Computed values

## Li2Fe11Pd3N4 (Pmmm)
r2SCAN meta-GGA results
remark: the magnetic order is undecided
magnetic moment: 1.59 μB/atom

## NH4PCl4 (P2_1)
r2SCAN+D4 results
magnetic moment: 0.00 μB/atom

## CuFe2CrS5 (P2_1/m)
r2SCAN meta-GGA results
magnetic moment: 0.00 μB/atom

## ThOF2 (P6_3/mmc)
HSE06 hybrid DFT results
magnetic moment: 0.00 μB/atom

## Be(BF4)F (Pnma)
r2SCAN meta-GGA results
magnetic moment: 0.00 μB/atom

## CsLuF4 (P-3m1)
r2SCAN+rVV10 results
magnetic moment: 0.00 μB/atom

## Y2Hf2O7 (Cmmm)
HSE06 hybrid DFT results
magnetic moment: 0.00 μB/atom

## LiCuO2 (P42/mmc)
r2SCAN meta-GGA results
magnetic moment: 0.00 μB/atom